DFT results

* CsCl-type ScAl: RPBE adsorption energy of O by RPBE -2.747 eV
* GdHg [#221], (110) slab: RPBE adsorption energy of O by RPBE -2.35 eV, adsorption energy of CO by RPBE -1.05 eV, adsorption energy of O less that of CO by RPBE -1.30 eV